## Ni$_2$WTiSi$_2$ (P2$_1$/m), (010) slab, d$_{slab}$ = 9.0 Å
optB86b-vdW results
remark: doubtful: it includes the strain energy of another functional's geometry
surface energy per unit area: 2.85 J m⁻²

## Zn$_2$AuLa (Cmcm)
r2SCAN results
lattice parameter along the a axis: 4.669 Å
b lattice parameter: 10.24 Å
lattice constant c: 6.876 Å
D$_{calc}$: 9.431 g cm⁻³
average nearest-neighbor distance ⟨d$_{NN}$⟩: 2.743 Å
min. internuclear distance: 2.567 Å

## GaInCu$_6$ (P$\bar{6}$m2), neutral In-on-Cu antisite defect (In$_{\mathrm{Cu}}$) (site 1 of 2), periodic cell with 24 atoms
r2SCAN results
DOS within ~0.4 eV of E$_F$: 0.285 states/eV per atom

## NiCoIr$_{10}$ (Cm)
PBEsol results
mean atomic volume: 13.6 Å^3/atom

## Pd$_9$TiMg$_2$ (P4/mmm)
PBEsol results
DOS within ~0.4 eV of E$_F$: 0.832 states/eV per atom

## Ga$_3$Ti$_5$ (I4/mcm), (101) slab, d$_{slab}$ = 11.1 Å
MACE-MPA-0 (machine-learned potential) results
surface energy per unit area: 1.71 J m⁻²

## ZrSeTe, freestanding sheet
PBEsol results
vacuum work function: 5.07 eV

## Sn$_2$NiCu$_3$Ag$_2$ (Pm), neutral Ni vacancy (V$_{\mathrm{Ni}}$), periodic cell with 32 atoms
PBEsol results
DOS within ~0.4 eV of E$_F$: 0.360 states/eV per atom

## YCo2P2 (P-3m1), neutral Co vacancy, 30-atom cell
AM05 results
DOS within ~0.4 eV of E$_F$: 0.682 states/eV per atom

## Hg$_5$Cd$_2$Te$_7$ (I$\bar{4}$m2)
HSE06 results
computed largest spacing between adjacent energy levels near the Fermi level: 0.294 eV
computed ε(lowest unoccupied) − ε(highest occupied): 0.294 eV

## Ga$_2$InScN$_4$ (C2/m)
r2SCAN results
computed band gap: 2.01 eV

## GaIn$_4$N$_5$ (Imm2), neutral H at an interstitial site (H$_{\mathrm{i}}$), 30-atom simulation cell, with respect to the elemental phases
r2SCAN results
formation energy E$_f$: 0.69 eV

## V3Mn2Co (P4/mmm), (110) surface, 4.0 Å film
optPBE-vdW results
DOS within ~0.2 eV of E$_F$: 1.049 states/eV per atom
highest spin moment of any atom: 0.000 μ_B

## SnInNi$_6$ (P$\bar{6}$m2)
mBEEF results
DOS within ~0.4 eV of E$_F$: 1.033 states/eV per atom

## Ga$_3$In$_5$As$_8$ (R3), Al substitutional on Ga (Al$_{\mathrm{Ga}}$), 1/6 substitution
r2SCAN results
lattice parameter along the a axis: 10.33 Å
lattice constant c: 12.55 Å
mean distance between the dopant and its 4 nearest neighbours: 2.523 Å
relative change in volume per atom: -0.051 %

## Zn$_2$IrMg (I4/mmm), (100) slab, d$_{slab}$ = 7.6 Å
HISS+SOC results
computed band gap: 0.00 eV